Task: estimate the ωB97X-D3(BJ) result for gaseous SiH(OMe)3⁺ (doublet, cation of: trimethoxysilane).
Answer: ZPE 3.669 eV

Q: What does ωB97X-D3(BJ) give for gaseous CH2=CMeCOOMe (name: methyl methacrylate)?
A: The ZPE is 3.386 eV.

Q: What does ωB97X-D3(BJ) give for gaseous AlCl(OSiH3)⁺ (singlet, cation of: chloro(siloxo)aluminium)?
A: The ZPE is 0.877 eV, the lowest harmonic vibrational frequency is 64 cm⁻¹ and the harmonic wavenumber of the highest-frequency mode is 2325 cm⁻¹.

Q: What does ωB97X-D3(BJ) give for gaseous GaMe(iPr)⁻ (singlet, anion of: isopropyl(methyl)gallium)?
A: The ZPE is 3.415 eV.

Q: What does ωB97X-D3(BJ) give for gaseous AlH2F⁺ (doublet, cation of: fluorodihydridoaluminium)?
A: The ZPE is 0.299 eV.

Task: estimate the ωB97X-D3(BJ) result for gaseous ZnCl(OSiH3) (name: chloro(siloxo)zinc).
Answer: ZPE 0.835 eV, lowest harmonic vibrational frequency 9 cm⁻¹ and harmonic wavenumber of the highest-frequency mode 2250 cm⁻¹

Task: estimate the ωB97X-D3(BJ) result for gaseous RhCp(CO)⁻ (doublet, anion of: carbonyl(cyclopentadienyl)rhodium).
Answer: ZPE 2.447 eV

Task: estimate the ωB97X-D3(BJ) result for gaseous SiH2(NMe2)⁺ (singlet, cation of: (dimethylamido)dihydridosilicon).
Answer: ZPE 2.747 eV

Task: estimate the ωB97X-D3(BJ) result for gaseous InF2Cl⁻ (doublet, anion of: chlorodifluoroindium).
Answer: ZPE 0.102 eV

Task: estimate the ωB97X-D3(BJ) result for gaseous Sc(OMe) (name: methoxoscandium).
Answer: ZPE 1.127 eV, lowest harmonic vibrational frequency 138 cm⁻¹ and harmonic wavenumber of the highest-frequency mode 3109 cm⁻¹

Q: What does ωB97X-D3(BJ) give for gaseous WBr6⁻ (doublet, anion of: tungsten hexabromide)?
A: The ZPE is 0.131 eV, the lowest harmonic vibrational frequency is 44 cm⁻¹ and the harmonic wavenumber of the highest-frequency mode is 246 cm⁻¹.

Task: estimate the ωB97X-D3(BJ) result for gaseous BCl2(NEt2)⁻ (doublet, anion of: dichloro(diethylamino)borane) (remark: the ion is at best metastable).
Answer: ZPE 3.945 eV